Calculations on ZrPdSb [Pnma] with r²SCAN yield a formation energy of -0.80 eV/atom.

With r²SCAN, we obtain for Ti₈PdSi₂Sb₄ [I-42m, no. 121] a formation energy of -0.71 eV/atom.

With r²SCAN+rVV10, we obtain for Na2TlSbS4 [P-421c] a formation energy of -0.77 eV/atom.

Calculations on Mo₄Fe₂C [Fd-3m, no. 227] with r²SCAN yield a formation energy of 0.03 eV/atom.

Calculations on Na₄Tb₃BiS₈ [R-3m, no. 166] with r²SCAN yield a formation energy of -1.83 eV/atom.

Calculations on Y₃NiGa₂ [Pnma, no. 62] with r²SCAN yield a formation energy of -0.61 eV/atom.

Calculations on HfZrS₃ [C2/m, no. 12] with r²SCAN yield a formation energy of -1.82 eV/atom.

With r²SCAN, we obtain for Cr₃Al [Pm-3n, no. 223] a formation energy of 0.01 eV/atom.

With r²SCAN, we obtain for Nb₄AuB₂S [P-6m2, no. 187] a formation energy of -0.70 eV/atom.

With r²SCAN, we obtain for RhZn₆ [Fm-3m, no. 225] a formation energy of -0.21 eV/atom.

Calculations on Sn₃Sb₂As [I4/mmm, no. 139] with r²SCAN+rVV10 yield a formation energy of -0.01 eV/atom.

With r²SCAN, we obtain for TaReSi [P-62m] a formation energy of -0.53 eV/atom.